Calculated properties

[r2SCAN+rVV10] CsMoOBr2F3 in C2/m, (001) surface: surface formation energy = 0.08 J m-2
[r2SCAN+rVV10] Zn₃Ga₂Te₄(136) slab in Pmm2, no. 25: surface formation energy = 0.51 J m-2
[r2SCAN] Na₈Al₄Ta₃NbO₂₀(012) slab in P2₁/m, no. 11: surface formation energy = 1.30 J m-2
[r2SCAN+rVV10] tetraphosphorus hexasulfide(111) slab in P2₁/c, no. 14: surface formation energy = 0.15 J m-2
[PBEsol] Ba₂LaAs₂Cl(0001) slab in P3̄m1, no. 164: surface formation energy = 0.33 J m-2
[r2SCAN+U] sodium cuprate(III) in Cmcm, no. 63, (010) surface: surface formation energy = 0.45 J m-2
[r2SCAN] ZrCr₂(211) slab in I4₁/amd, no. 141: surface formation energy = 1.96 J m-2
[LDA] ErHg₂In(110) slab in Fm3̄m, no. 225: surface formation energy = 0.77 J m-2